* orthorhombic Zn$_2$TeS in No. 26: PBEsol average volume per atom 23 Å3/atom